First-principles data

With DFT (r2SCAN), we obtain for a Zn atom (bonded to 3 O; to 4 O without the defect; 1.77 Å from the defect) at an O vacancy (charge 0; the missing O was bonded to 1 In and 2 Zn; nearest metals Zn at 1.4 Å, In at 1.7 Å, Zn at 1.8 Å, In at 3.2 Å and Zn at 3.5 Å) in a-InGaZnO4 (cooling rate 270 K/ps) (remark: not checked against measurements; a learned potential made the glass; the structure isn't a minimum in HSE06; with the core hole its sign may differ) an initial-state Zn 1s binding-energy shift (relative to its element's mean in the defect-free film) of 1.11 eV and an initial-state Zn 1s binding-energy shift (relative to the same atom without the defect) of 1.03 eV.